Q: What does r²SCAN+rVV10 give for one triplet O2 molecule in Al2SiO5 (amorphous) (at one cell's lowest site, centred 2.72 Å from the nearest atom of the undisturbed glass, closest contact O to Al 2.67 Å) (remark: not checked against measurements; a learned potential made the glass; the search can miss sites where the gas takes an electron or reacts)?
A: The E_sol (vs. free gas, < 0 if bound) is -0.31 eV and the zero-point energy (ZPE) contribution to the energy of solution is 0.03 eV.

Task: estimate the HSE06 ΔSCF on r²SCAN+rVV10 geometries result for a surface O atom (bonded to Hf, and to Hf of the adsorbate; accepting an H bond from O; level with the adsorbate-free surface's top heavy atom) beside the adsorbed product of the step O-Hf(NMe2)3* → O-HfH(NMe2)2* + MeN=CH2 (earlier: Hf(NMe2)4 binds at O-H and loses NMe2 as HNMe2) on hydroxyl-covered monoclinic HfO2(-111) with OH densities of 2.3 nm⁻² (terminal) and 2.3 nm⁻² (bridging) (coverage 0.76 per nm²) (remark: its lab check passed, but had no case like this; the product may have lower forms).
Answer: O 1s binding energy (referenced to the vacuum level of the adsorbate-free surface, calibrated to one measured line) 535.12 eV and O 1s relative binding energy (substrate line set to zero) -0.08 eV

Task: estimate the transition-state theory on r²SCAN+rVV10 result for tricarbonyl(2,3-dimethylbutadiene)ruthenium adsorbed on a full inhibitor layer of aniline (bound by aniline → C6H6N* + ½ H2; 1.9 per nm²), less one molecule per cell, on clean Ru(0001) surface (1.57 nm² cell, gas at 10 Pa) (remark: not checked against measurements; with estimated vibrations).
Answer: log10 of the equilibrium site occupancy (fraction of sites) by the intact molecule at 250 °C, neglecting reactions 0.0

Task: estimate the optB88-vdW//rev-vdW-DF2 result for the step in which adsorbed CH3CHC(O)CHCHCCH and adsorbed O react to give adsorbed CH2CHC(O)CHCHCCH and adsorbed OH on Mo(110) (remark: the same calculation in rev-vdW-DF2 missed its lab check).
Answer: E_a relative to separately adsorbed reactants 1.43 eV

Task: estimate the DFT (PBEsol) result for wurtzite GaN with 33.3% Lu on the cation sublattice ((0001) film at -1% biaxial strain, one quasi-random Ga32Lu16N48 cell, single domain) (remark: not checked against measurements).
Answer: elastic tensor component C11 255 GPa, elastic tensor component C12 134 GPa, elastic tensor component C13 119 GPa, elastic tensor component C33 231 GPa and elastic tensor component C44 61 GPa

Task: estimate the rev-vdW-DF2 result for Cu substituting for one Si atom at a depth of 0.5 Å in Si-terminated tetragonal WSi2(112).
Answer: height of Cu relative to the top atomic plane of the clean surface -0.29 Å, distance of Cu from the ideal lattice position 0.24 Å, shortest Cu–Si distance 2.34 Å, shortest Cu–W distance 2.72 Å, Bader charge on Cu -0.20 e and maximum host-atom displacement 0.39 Å

Task: estimate the HSE06 + one-dimensional multiphonon theory result for P on Si's site in beta-Si3N4 (P63/m) (net spin 0 μB at charge -1 and 1 μB at charge -2) (remark: it has rearranged away from the named sites; one charge is never the lowest (negative U); such values missed their lab check badly, and real capture can be far faster).
Answer: σ_n(T = 300 K) for direct multiphonon capture of an electron at a defect of charge -1 2.1e-21 cm², σ_n(T = 150 K) for direct multiphonon capture of an electron at a defect of charge -1 9.2e-24 cm², σ_n(T = 450 K) for direct multiphonon capture of an electron at a defect of charge -1 4.6e-20 cm², C_n (300 K, direct multiphonon capture, defect charge q = -1 before capture) 2.9e-14 cm³/s and activation energy of the electron capture cross-section near 300 K, charge state -1 0.21 eV

Task: estimate the r²SCAN on HSE06 geometries result for a substitutional Cu impurity in diamond cubic Si (charge -2, spin 1/2, about Cs symmetry, nucleus: Si with 4 Si at 2.34 to 2.36 Å, 5.81 Å from the atom with the most spin) (remark: the isotropic part lacks core polarization).
Answer: ²⁹Si isotropic hyperfine coupling constant -15.3 MHz and A_dip(²⁹Si) (A∥ = A_iso + 2A_dip) -2.51 MHz